{"compound": "Ta(NMe2)5 adsorbed on bare TiN(111), ending in Ti", "system": "coverage 0.68 per nm², reacted: split into TaC8H22N4 (on Ti), 2 × H (on Ti) and C2H6N (on Ti), 1 Ta-N and 2 C-H bonds opened and 1 Ta-H bond formed", "method": "vdW-DF2", "remark": "the same calculation in r2SCAN+rVV10 missed its lab check; other products may be lower", "adsorption energy of the reacted state relative to the gas-phase molecule (negative if exothermic) [eV]": -5.16}
{"compound": "clean Si(001) 2×1", "system": "reaction H2S(g) → SH* + H* (dissociative adsorption) at facing atoms of two dimer rows (bare Si and bare Si), 2.36 nm² cell", "method": "r2SCAN+rVV10", "transition-state interatomic distance of the S–Si bond made in the reaction [Å]": 2.33, "transition-state interatomic distance of the H–Si bond made in the reaction [Å]": 2.02, "d(S–H) at the TS (bond cleaved) [Å]": 1.59, "lower bound on the TS imaginary frequency [1/cm]": 685}
{"compound": "monoclinic HfO2", "space_group": "P21/c", "system": "Pb on Hf's site, charge +1, spin 1/2, about C1 symmetry, nucleus: O with 2 Hf at 2.14 to 2.17 Å and 1 Pb at 2.35 Å, with the most spin", "method": "r2SCAN on HSE06 geometries", "¹⁷O CQ [MHz]": -9.67, "∫(ρ↑ − ρ↓) dV over the atom's Voronoi cell [electrons]": 0.608}
{"compound": "GaN(101̄0) fully covered with Ga-NH₂ and N-H groups (one NH₂ per top Ga, one H per top N)", "system": "surface N atom (bonded to 2 H and Ga, and to Mo of the adsorbate; donating an H bond to N; level with the adsorbate-free surface's top heavy atom) beside intact adsorbed MoO2Cl2, coverage 1.01 per nm²", "method": "r2SCAN ΔSCF on r2SCAN+rVV10 geometries", "remark": "its lab check passed, but had no case like this", "N 1s core ionization energy (relative to the vacuum level of the surface with no adsorbate, calibrated using one experimental peak) [eV]": 402.73, "nitrogen 1s core-electron binding energy shift (ΔCEBE) from the same level in the substrate [eV]": 1.66, "N 1s XPS shift due to initial-state effects, measured from the substrate's own peak [eV]": 0.56, "screening component of the substrate-referenced nitrogen 1s binding-energy shift [eV]": 1.10}
{"compound": "bixbyite In₂O₃", "system": "F at an interstitial site adjacent to a Zn-on-In substitution, charge -1, spin 1/2, on the In site with 6 O at a mean 2.18 Å, about C1 symmetry, nucleus: O with 3 In at 2.11 to 2.17 Å and 1 Zn at 2.28 Å, 2.63 Å from the atom with the most spin", "method": "HSE06", "¹⁷O isotropic hyperfine coupling constant [MHz]": -18.9, "anisotropic part b of the ¹⁷O hyperfine interaction (A∥ = a_iso + 2b) [MHz]": -12.5, "∫(ρ↑ − ρ↓) dV over the atom's Voronoi cell [electrons]": 0.070, "local s-channel spin population (PAW-sphere projection) [electrons]": 0.003, "p-orbital spin population in the atom's PAW sphere [electrons]": 0.064}
{"compound": "metathesis reaction RhCl₃ + BBr₃ → RhBrCl₂ + BBr₂Cl in the gas phase", "method": "ωB97X-D3(BJ)", "remark": "a ground state's spin is unsure", "length of the reacting Rh–Cl bond in the first reactant [Å]": 2.16, "Mayer bond order in reactant 1 of the Rh–Cl bond involved in the reaction": 1.09, "first reactant's Hirshfeld charge on rhodium [e]": 0.47}
{"compound": "amorphous In-Ga-Zn oxide (In:Ga:Zn = 2:1:3)", "system": "O atom (bonded to 1 In, 1 Ga and 2 Zn; 3.85 Å from the defect) at two interstitial H from a split H2 (charge 0; as one H on metal and a hydroxyl; the metals nearest to either H are Zn at 1.7 Å, Zn at 1.8 Å, Zn at 2.2 Å, In at 2.6 Å and In at 2.8 Å)", "method": "LAK on r2SCAN geometries", "remark": "such values missed their lab check; a learned potential made the glass", "¹⁷O quadrupolar coupling constant C_Q [MHz]": -3.02}
{"compound": "SiH₂I₂(ads) → SiHI₂(ads) + H(ads) on Si-terminated IrSi(011), axes b < a < c, at an Si precoverage of 7.6 nm⁻²", "system": "1.57 nm² cell", "method": "harmonic transition-state theory on rev-vdW-DF2", "remark": "this method missed its lab check on clean surfaces' barriers", "log10(kf/s⁻¹) at 200 °C": 11.4, "log10(kf/s⁻¹) at 300 °C": 11.6, "log10(kf/s⁻¹) at 400 °C": 11.7, "log10 kb (s⁻¹ per site, unit coverages) at 300 °C": -7.5, "log10 of the reactive sticking coefficient at 300 °C": -0.5}